## Mg2TiRh3 (Cmmm)
r2SCAN results
mean interband ε″ (800–2500 nm): 36

## Ni2ZnSn (Fm-3m)
r2SCAN results
remark: metallic, and in good metals electrons carry most of the heat
K/G: 3.81
longitudinal sound velocity: 4.76 km s⁻¹
S-wave velocity VS: 2.10 km s⁻¹
average elastic wave velocity vm: 2.37 km s⁻¹
Debye temperature TD: 297 K
minimum lattice thermal conductivity κ_min: 0.88 W/m-K

## BaAu2S2 (I41/amd)
r2SCAN+rVV10 results
n(Ba 5p) per atom summed over filled states: 6.0
mean energy of the filled barium 5p states measured from the valence band edge: -12.45 eV
n(Au 5d) per atom summed over filled states: 9.6
mean energy of the filled gold 5d states measured from the valence band edge: -2.95 eV
n(S 3p) per atom summed over filled states: 5.0
mean energy of the filled sulfur 3p states measured from the valence band edge: -2.79 eV

## TiRuRhPt (Pmmm)
r2SCAN results
Bader partial charge averaged over Ti sites: 1.57 e
Bader partial charge averaged over Ru sites: -0.23 e
Bader partial charge averaged over Rh sites: -0.43 e
Bader partial charge averaged over Pt sites: -0.92 e

## Mg4Ir7Ge6 (Im-3m)
r2SCAN results
absorption cross section per unit volume of a small sphere in water from 400 to 700 nm: 9.4 μm²/μm³
absorption cross section per unit volume of a small sphere in water from 700 to 1350 nm: 5.2 μm²/μm³

## ordered ZnSe0.75S0.25 (R3m)
GW (G₀W₀@r2SCAN) results
calculated energy gap: 2.79 eV

## YGaAl2 (Cmcm)
r2SCAN results
CIELAB lightness: 79
CIELAB a*: 1
yellowness (b*): -2
C*ab: 3

## RhIr3Ga4 (P4/mmm)
r2SCAN results
density of electronic states at εF: 0.34 per eV per atom

## Y3InS6 (Pnnm)
r2SCAN results
nearest-neighbour bond length d(In–S): 2.45 Å
nearest-neighbour bond length d(Y–S): 2.73 Å

## LaCoIrSi2 (I-4m2)
r2SCAN results
nearest-neighbour bond length d(Co–Si): 2.35 Å
nearest-neighbour bond length d(Ir–Si): 2.35 Å
nearest-neighbour bond length d(La–Si): 3.17 Å

## ErTm5N6 (C2/m)
HSE06 results
remark: 4f levels left out
calculated smallest direct gap: 1.55 eV

## Y2FeIrGa4 (Amm2)
r2SCAN results
magnitude of the Fe spin magnetic moment with spin-orbit coupling: 2.66 Bohr magnetons

## C11H11BF2O3S (P-1)
r2SCAN+SOC results
valence-band spin splitting: 0.00 meV
valence-band spin-splitting coefficient α: 0.00 eV Å
spin splitting of the conduction band: 0.00 meV
SOC-induced spin-splitting parameter α (conduction band): 0.00 eV Å

## PtAgSb6 (C2/m)
r2SCAN+rVV10 results
ωp: 3.28 eV
r.m.s. Fermi speed: 5.25 ×10⁵ m/s
electrical resistivity times electron MFP: 25.6 ×10⁻¹⁶ Ω m²
minimum unscreened plasma frequency: 2.92 eV
largest principal value of ωp: 3.68 eV
figure of merit ρλ along the optimal transport axis: 21.0 ×10⁻¹⁶ Ω m²

## Pd2ZnAl8 (C2/m)
r2SCAN results
ε″ (interband, 3 eV): 20
ε″ (interband, 5 eV): 4.8

## Ba3SrGa (P42/mnm)
r2SCAN results
volume: 50.6 Å³/atom